DFT results

PBEsol predicts that interstitial H at the (101)[010] symmetric tilt grain boundary in θ-CuAl2 (1.08 solute atoms per nm²) (remark: not checked against measurements; a lower structure of the clean boundary exists) has a segregation energy at the most favourable site relative to the corresponding bulk CuAl2 site, negative if bound of -0.09 eV.